DFT results

We ran DFT-PBEsol on a two-dimensional (2D) nanosheet of ordered GaSe<sub>0.5</sub>S<sub>0.5</sub> (-1% in-plane biaxial strain) (remark: doubtful) and found that its ionization energy is 6.16 eV. We ran PBE0@PBE on a two-dimensional (2D) nanosheet of ordered W<sub>0.5</sub>Mo<sub>0.5</sub>S<sub>2</sub> and found that its ionization energy is 6.40 eV.